{"compound": "amorphous Si3N4", "system": "one He atom, at one cell's lowest site, centred 2.7 Å from the nearest atom of the undisturbed glass, closest contact He to N 2.71 Å", "method": "r2SCAN on r2SCAN+rVV10 geometries", "remark": "not checked against measurements; a learned potential made the glass", "ΔE_sol (free gas → dissolved state, negative if exothermic) [eV]": 0.13}